When HfSnO<sub>4</sub> [Pnc2, #30] is calculated with LDA+U (remark: doubtful), the directionally averaged hole effective mass (harmonic mean) is 2.263 m0.
When ordered Ge<sub>0.8</sub>Si<sub>0.2</sub> [C2/m, #12] (+0.8% (100) biaxial strain) is calculated with Tersoff (force field), the mean atomic volume is 22 A^3/atom.
We ran rev-vdW-DF2 on SnGe<sub>4</sub>STe<sub>4</sub> [R3m, #160] (+1.5% equibiaxial strain in (11-20), other strain components zero) and found that its strain energy per atom is 3.046 meV per atom and its half-trace of the in-plane stress tensor (compression negative) is 1.240 GPa.
When hcp Co [P6<sub>3</sub>/mmc, #194] is calculated with DFT (PBE), the unit cell dimension a is 2.489 angstrom, the length of lattice vector c is 4.026 angstrom, the mass density is 9.064 g/cc and the average nearest-neighbor distance ⟨d<sub>NN</sub>⟩ is 2.473 angstrom. As measured, it has a = 2.51, c = 4.1 Å (α, hcp) and a density of 8.9 g/cm³ (hexagonal, 298 K).